HSE06-D3(BJ)//r2SCAN+rVV10 predicts that the etch step *Ga + *OH + HCl(g) + H2O(g) → *Ga-Cl + H2O(g) + H2O(g) (HCl turning OH into H2O, with H2O as the proton's relay) on hydroxylated β-Ga2O3(010) with 5.8 terminal and 5.8 bridging OH per nm² (1.37 nm² cell) (remark: not checked against measurements; a better way to the gas may need less; no saddle was found; the barrier from the intact adsorbed state is unknown) has an overall E_a (max. rise from any state to a later one, incl. desorption) of 1.88 eV.

r2SCAN+rVV10 on rescaled rev-vdW-DF2 geometries gives near-surface O out-diffusion in Cu(100) (the most weakly bound atom of an adsorbed layer of 5.1 O atoms/nm² (3 per cell), with the others left on the surface, from its most stable site up to 2.15 Å deep to that on the surface) (remark: not checked against measurements) an overall energy barrier without zero-point correction of 0.51 eV.

r2SCAN+rVV10 predicts that the ligand transfer F* + Zn(C2H5)2 → C2H5* + ZnF(C2H5), which hands C2H5 to a top Li atom (originally bonded to 5 F) on LiF surface with (100) orientation (1.18 nm² cell) (remark: this method missed its lab check on barriers; a higher saddle may lie on the way; no saddle was found) has an overall activation barrier including product desorption (maximum energy increase from any state to a subsequent one) of 3.05 eV.

BEEF-vdW on rescaled rev-vdW-DF2 geometries gives inward diffusion of Cl at the Si-terminated tetragonal WSi2(112) surface (1.2 Cl atoms/nm², from its most stable site on the surface to that 2.15 to 4.3 Å deep) (remark: not checked against measurements; the saddle leads to a state with a displaced host atom) an overall energy barrier without zero-point correction of 10.26 eV.

BEEF-vdW on rescaled rev-vdW-DF2 geometries predicts that outward diffusion of N on Si-terminated TiSi2 (C49) (021) (axes a < c < b, 1.2 N atoms/nm², from its most stable site up to 2.37 Å deep to that on the surface) (remark: not checked against measurements; the real surface would probably be partly covered by its own adatoms) has an overall energy barrier without zero-point correction of 0.86 eV.

rev-vdW-DF2//r2SCAN+rVV10 predicts that the ligand transfer F* + AlH(CH3)2 → H* + AlF(CH3)2, which hands H to a top Al atom (originally bonded to 4 F and 2 O) on amorphous AlOF (1.39 nm² cell) (remark: r2SCAN+rVV10 missed its lab check on barriers; a higher saddle may lie on the way; a lower path may exist; a more strongly bound state lies off this path; one site of one small amorphous model; the barrier may be largely the molecule's release from another site; the ligand ends on another atom; the saddle may be that of another motion; the starting site has a lower form) has an overall activation barrier including product desorption (maximum energy increase from any state to a subsequent one) of 1.75 eV.

BEEF-vdW on rescaled rev-vdW-DF2 geometries predicts that outward diffusion of F at the Si/Ti-terminated Ti5Si3(0001) surface (the most weakly bound atom of an adsorbed layer of 10.4 F atoms/nm² (5 per cell), with the others left on the surface, from its most stable site up to 2.15 Å deep to that on the surface) (remark: not checked against measurements) has an overall energy barrier without zero-point correction of 2.21 eV.

r2SCAN+rVV10 on rescaled rev-vdW-DF2 geometries gives migration of the N atom deeper into Ru at its (10-10) surface (the most weakly bound atom of an adsorbed layer of 4.3 N atoms/nm² (3 per cell), with the others left on the surface, from its most stable site on the surface to that up to 2.15 Å deep) (remark: not checked against measurements) an overall energy barrier without zero-point correction of 1.61 eV.

r2SCAN+rVV10 on rescaled rev-vdW-DF2 geometries gives outward hopping of N atoms at the TiSi(210) surface with Si/Ti termination (axes b < c < a, 1.0 N atoms/nm², from its most stable site 2.15 to 4.3 Å deep to that up to 2.15 Å deep) (remark: not checked against measurements) an overall energy barrier without zero-point correction of 0.79 eV.

HSE06-D3(BJ)//r2SCAN+rVV10 gives the ligand transfer F* + SOCl2 → Cl* + SOFCl, which hands Cl to a top Zr atom (originally bonded to 5 F and 3 O) on fluorinated monoclinic ZrO2(-111) surface at a F coverage of 18.0 nm⁻² (1.33 nm² cell) (remark: r2SCAN+rVV10 missed its lab check on barriers; a lower path may exist; other bonds change too; the barrier may be largely the molecule's release from another site; the ligand ends on another atom; the products lie above the transition state; the saddle covers only part of the step; the saddle may be that of another motion; the starting site has a lower form; the surface is metastable, as it has a lower form) an overall activation barrier including product desorption (maximum energy increase from any state to a subsequent one) of 1.07 eV.

RPBE//r2SCAN+rVV10 gives the etch step *YF + *O + HF(g) + HF(g) → *YF-F + *O-H + HF(g) (HF splitting its H-F bond over YF and O, with a second HF as the proton's relay) on surface-fluorinated bixbyite-type Y2O3(111) with 3.1 F atoms/nm² in bridging positions (at a site with one Y that starts bonded to O at 2.21, O at 2.27, O at 2.30, O at 2.32, O at 2.34 and F at 2.40 Å, 1.94 nm² cell) (remark: not checked against measurements; no saddle was found) an overall E_a (max. rise from any state to a later one, incl. desorption) of 0.51 eV.

RPBE on rescaled rev-vdW-DF2 geometries gives inward diffusion of B at the Al-terminated NiAl(100) surface (1.5 B atoms/nm², from its most stable site on the surface to that up to 2.15 Å deep) (remark: not checked against measurements; the saddle leads to a state with a displaced host atom) an overall energy barrier without zero-point correction of 2.18 eV.